Simulation summary

[r²SCAN+D4] C2NS2Cl3 (space group P-1): crystal density = 2.09 g cm⁻³, decomposition energy (negative if stable) = 174 meV per atom
[r²SCAN+rVV10] MnMg2PBr3 (space group P3m1, No. 156): crystal density = 3.79 g cm⁻³, cohesive energy = 3.47 eV per atom
[r²SCAN] Ba2Mn2SnSb3 (space group Immm): net magnetization = 0.0 μ_B/atom
[PBE] RhGa3 intermetallic (space group Cmcm, No. 63): compression modulus = 99 GPa
[r²SCAN] Rb3CoS3 (rubidium cobalt sulfide) (space group C2/m, No. 12): net magnetization = 0.0 μ_B/atom
[PBE] Fe3Zn intermetallic (space group Pm-3n, No. 223): crystal density = 7.92 g cm⁻³, decomposition energy (negative if stable) = 118 meV per atom, cohesive energy = 3.85 eV per atom, density of states at the Fermi level = 0.89 per eV per atom
[PBE] BeCN2 (space group P42/mmc): formation energy per atom = -0.5 eV per atom
[r²SCAN+D4] (Se4S4)(Cl2)4 (space group I4): formation energy per atom = -0.1 eV per atom
[PBE] GdRh3B2 (gadolinium rhodium boride) (space group P6/mmm, No. 191): formation energy per atom = -0.7 eV per atom
[r²SCAN] Rb3MnH5 (rubidium manganese hydride) (space group I4/mcm, No. 140): net magnetization = 0.0 μ_B/atom
[r²SCAN] IrSbTe (space group Pca21): V/N = 22 Å^3/atom
[HSEsol] RbSnCl3 (rubidium tin chloride) (space group R3c, No. 161): calculated smallest valence-to-conduction band separation at the same k-point = 3.59 eV, crystal density = 3.12 g cm⁻³, decomposition energy (negative if stable) = 13 meV per atom
[r²SCAN+rVV10] Bi2O3 (space group P-3m1): net magnetization = 0.0 μ_B/atom
[r²SCAN+rVV10] CaSc2I6 (calcium scandium iodide) (space group P312, No. 149): calculated bandgap = 0.1 eV
[r²SCAN] Tl4NpO5 (thallium neptunium oxide) (space group I4/m, No. 87): net magnetization = 0.0 μ_B/atom
[r²SCAN] Na3BO3 (space group R-3c, No. 167): crystal density = 2.51 g cm⁻³, decomposition energy (negative if stable) = 79 meV per atom, cohesive energy = 4.63 eV per atom